Computed values

crystal & symmetry & case & method & remark & result \\
\hline
beta-Ga2O3 & C2/m & Al on Ga's site next to Ca on Ga's site, charge 0, spin 1/2, on the Ga site with 6 O at a mean 2.00 Å and the Ga site with 6 O at a mean 2.00 Å, about C1 symmetry, nucleus: O with 3 Ga at 1.84 to 1.96 Å, 2.89 Å from the atom with the most spin & PBEsol on HSE06 geometries & - & ¹⁷O hyperfine coupling (A$_{xx}$ + A$_{yy}$ + A$_{zz}$)/3 -6.90 MHz; ¹⁷O anisotropic HFCC A$_{aniso}$ (A∥ = A$_{iso}$ + 2A_aniso) -11.8 MHz; ¹⁷O quadrupolar coupling constant C$_{Q}$ 3.81 MHz; ∫(ρ↑ − ρ↓) dV over the atom's Voronoi cell 0.075 electrons \\
an O vacancy with 2 N in place of 2 O beside it near the interface of amorphous Al2O3 on amorphous InGaZnO4 & - & 0.6 Å into the amorphous Al2O3 from interface 1 & TASK & one site in one model; shallow levels aren't counted; involves a charge at which two N have bonded as N2 or its anion; includes a wider rearrangement of the stack & equilibrium trap charge state with E$_{F}$ at E$_{v}$ of a-InGaZnO$_{4}$ 6 e \\
F transfer from adsorbed SiCl$_{3}$F to the Si/Ti-terminated C54-TiSi$_{2}$(131) surface (unit cell with a < b < c) to give SiCl$_{3}$* and F* & - & - & rev-vdW-DF2 & not checked against measurements & ΔE of reaction with adsorbates at infinite separation -2.08 eV \\
Si dangling bond (backed by three O) with added CH3 near the interface of SiO2 on Si0.75Ge0.25(110) strained to Si & - & at a depth of 4.3 Å in amorphous SiO$_{2}$ from interface 2 & HSE & one site in one model; shallow levels aren't counted; a lower structure may be missing & lowest-energy charge state over the entire Si$_{0.75}$Ge$_{0.25}$ bandgap 0.00 e \\
the gas-phase ion-pair formation e⁻ + Rh(SiH3)(CO)3 → Rh(CO)3⁻ + SiH3⁺ + e⁻ & - & - & CCSD(T)//ωB97X-D3(BJ) & not checked against measurements & 0 K thermochemical threshold energy 8.63 eV \\
silicon (Si) & - & substitutional S next to substitutional Sn (S$_{\mathrm{Si}}$–Sn$_{\mathrm{Si}}$), energetically preferred configuration in each charge state & HSE & - & relaxation volume in charge state 0 9.5 Å^3; biaxial strain coefficient of the formation energy, (001) plane, tensile strain positive, charge state q = 0 -73 meV/%; lowest slope of formation energy vs. tensile strain among defect orientations, uniaxial stress along [110], charge 0 -47 meV/%; dE_f/dε for uniaxial stress ∥ [110] (ε > 0 in tension, q = 0, max. over orientations) -21 meV/% \\
hydroxylated α-Al$_{2}$O$_{3}$(0001) termination with 15.3 μ-OH/nm² & - & O atom (bonded to C and Hf; accepting an H bond from O; one of 4 alike) of intact adsorbed Hf(OEt)4, θ = 0.73 nm⁻² & r²SCAN ΔSCF on r²SCAN+rVV10 geometries & not checked against measurements & core-level O 1s binding-energy shift (relative to O bonded to C and Hf in gaseous Hf(OEt)4, a mean over 4 such atoms) -0.83 eV; initial-state part of the O 1s shift (relative to O bonded to C and Hf in gaseous Hf(OEt)4, a mean over 4 such atoms) 0.05 eV; final-state (screening) part of the O 1s shift (relative to O bonded to C and Hf in gaseous Hf(OEt)4, a mean over 4 such atoms) -0.88 eV \\
a 2-atom Re cluster on bare rutile TiO2(110) & - & lowest form found, unreacted with the surface & r²SCAN+rVV10 & this method missed its lab check; rests on an intact structure that is metastable against reacting with the surface; depends on the slab's thickness & energy gain per atom on clustering of isolated adatoms (positive if clustering is favourable) 1.58 eV; energy required to detach a single atom from the cluster onto the bare surface as an isolated adatom 3.15 eV \\